DFT results

| compound | symmetry | case | functional | remark | result |
|---|---|---|---|---|---|
| monoclinic Y₃GeTe₂ | C2/m, #12 | Sc_Y (site 2 of 2), 1 in every 18 substituted | DFT-r2SCAN | - | DOS near E_F (about ±0.4 eV) 0.330 states/eV per atom |
| Ca2Ru3O8 | C2/m | - | DFT-HSE06 | doubtful: the run may have ended in a false, metastable or unconverged electronic or spin state | DOS near E_F (about ±0.4 eV) 0.054 states/eV per atom; spin polarization near the Fermi level -97.72 %; largest on-site spin moment 0.649 μ_B |
| cubic V₂WFe | Fm3̄m, #225 | Nb_V, 1 in every 16 substituted | DFT-HSE06 | - | DOS near E_F (about ±0.4 eV) 0.258 states/eV per atom |
| orthorhombic La₂Fe₂CoPtB₄ | C222, #21 | - | HSEsol | doubtful: the average over energy may be far from the value at the Fermi level itself, and can even change the other way | DOS near E_F (about ±0.4 eV) 0.253 states/eV per atom |